| Crystal | Symmetry | System | experiment | Method | Remark | Result |
|---|---|---|---|---|---|---|
| Au2Sc(100) surface | I4/mmm | 8.8 Å film | - | GGA-PBEsol | - | work function 4.03 eV |
| MnBa2O3 | C2/c | neutral interstitial oxygen (O_i), 24-atom cell, from the pure elements | - | r²SCAN+rVV10 | not the ground state; doubtful: it includes the strain energy of another functional's geometry | defect formation energy -2.87 eV |
| vacancy-ordered double perovskite Rb2TeCl6 | Fm-3m | (111) surface, 12.2 Å film | - | GGA-PBE | - | surface energy 0.04 J/m2 |
| In2Sc3AlN6 | Cm | - | - | SevenNet-l3i5 (machine-learned potential) | - | energy of formation -1.02 eV/atom |
| Cd3Na2Se4 | P-43m | - | - | GGA-PBEsol | - | energy of formation -0.67 eV/atom |
| ordered W0.5Mo0.5Al5 | P312 | substitutional cadmium impurity at the aluminum site (Cd_Al) (site 2 of 5), 1 in 30 | - | PW91 | - | density of states within about 0.4 eV of the Fermi level 0.223 states/eV per atom |
| CoIr5Mg2B2 | P4/mbm | - | - | PET-OMat-S (machine-learned potential) | - | energy of formation -0.37 eV/atom |
| Cs2TiF6 | P-3m1 | - | - | GGA-PBEsol | - | static permittivity 8.1 |
| Hf3ZrS6Se2 | Cm | As substituting for S (site 5 of 6), 1 in 12 | - | GGA-PBE | doubtful | net spin moment of the cell 0.445 μB; largest spin moment on one atom 0.232 μB |
| MoP | P-6m2 | (11-20) surface, 11.3 Å film | - | DFT-LDA | - | work function 4.86 eV |
| ordered InP0.5As0.5(11-20) surface | P3m1 | 4.2 Å film | - | GGA-PBEsol | - | ionization energy 5.45 eV |
| ordered In0.4Al0.6As | C2 | substitutional tin impurity at the aluminum site (Sn_Al) (site 1 of 2), 1 in 9 | - | GGA-PBE | - | lattice constant a 13.28 Å; lattice constant b 5.959 Å; lattice constant c 9.394 Å; mean distance from the doped site to its 4 nearest neighbours 2.704 Å; change in volume per atom 2.737 % |
| ordered Ta0.5Nb0.5P | Cm | neutral hydrogen interstitial (H_i), 36-atom cell, from the pure elements | - | GGA-PBEsol | - | defect formation energy -0.20 eV |
| AgLi3C2O6 | P1 | - | - | GGA-PBEsol | doubtful | hole mass (harmonic mean over directions) 2.431 m_e |
| Lu2Al2GeSi | Imm2 | (100) surface, 5.9 Å film | - | RPBE+D3 | doubtful: the cell's symmetry or starting geometry may have kept it from a lower structure | work function 3.86 eV |
| PbGe3 | P-4m2 | substitutional antimony impurity at the lead site (Sb_Pb), 1 in 8 | - | GGA-PBEsol | - | lattice constant a 4.226 Å; lattice constant c 6.048 Å; mean distance from the doped site to its 4 nearest neighbours 2.674 Å; change in volume per atom 0.179 % |
| Li2AlGaTe4 | I-4 | - | - | PET-OMat-S (machine-learned potential) | - | shear modulus (Hill average) 13.88 GPa; Young's modulus (Hill average) 35.59 GPa; highest zone-centre vibration of the computed cell 315.6 cm⁻¹; energy of mixing from LiGaTe2 and LiAlTe2 in the I-42d structure 0.188 meV/atom; Poisson's ratio (Hill average) 0.282; longitudinal speed of sound in a polycrystal 3.302 km/s |
| ZnCdMg2S4 | I-42m | substitutional antimony impurity at the zinc site (Sb_Zn), under +1.2% of biaxial strain in the (001) plane, 1 in 4 | - | DFT-LDA | doubtful: it includes the strain energy of another functional's geometry | substitution energy 3.40 eV |
| AlTiZr2Hf2N6 | C2 | - | - | DFT-LDA | - | density of states within about 0.4 eV of the Fermi level 0.270 states/eV per atom |
| TiO2(10-11) surface | P3221 | 3.9 Å film | TiO2 (anatase, I41/amd): ionisation energy 7.3 eV (valence band maximum relative to vacuum) | GGA-PBE | - | ionization energy 7.44 eV |
| Au4CaSrO8 | I-4 | neutral missing oxygen atom (v_O) (site 1 of 2), 28-atom cell, from the pure elements | - | TPSS | doubtful: it includes the strain energy of another functional's geometry | defect formation energy 1.96 eV |
| InScO3(0001) surface | R-3 | 9.5 Å film | - | r²SCAN+rVV10 | - | electron affinity 3.11 eV |
| α-quartz SiO2 | P3121 | (0001) surface, 9.2 Å film | bulk SiO2 (quartz, P3121): band gap 9.0 eV (approximate) | GGA-PBE | - | calculated band gap 3.60 eV |
| Ge(111) surface | - | 6.7 Å film, hydrogen-capped | - | GGA-PBE | - | electron affinity 4.10 eV |
| Na2H6SeSO10 | P1 | - | - | GGA-PBEsol | - | volume 11.2 Å³/atom |
| ordered Hf0.5Ti0.5Si2(010) surface | Amm2 | 3.6 Å film | - | GGA-PBE | - | surface energy 1.94 J/m2 |
| NbAgLi2S4 | P-42m | - | - | WC | doubtful | hole mass (harmonic mean over directions) 1.472 m_e |
| ordered GaP0.5Sb0.5 | P3m1 | substitutional tellurium impurity at the antimony site (Te_Sb), 1 in 9 | - | GGA-PBE | - | lattice constant a 4.148 Å; lattice constant c 6.829 Å; mean distance from the doped site to its 4 nearest neighbours 2.729 Å; change in volume per atom 0.759 % |
| Re | P63/mmc | - | - | r²SCAN | - | density of states within about 0.2 eV of the Fermi level 0.693 states/eV per atom; mean Fermi velocity 5.385 10⁵ m/s |
| Ag3CuMg2 | R-3m | - | - | WC | - | energy of formation -0.10 eV/atom |
| ordered In0.5Ga0.5Se | R3m | nanosheet, 4 layers | - | SevenNet-0+D3(BJ) (machine-learned potential) | - | cleavage energy 0.30 J/m2 |
| SnNiAg2 | Pmn21 | - | - | PW91 | doubtful: it includes the strain energy of another functional's geometry | energy of formation 0.07 eV/atom |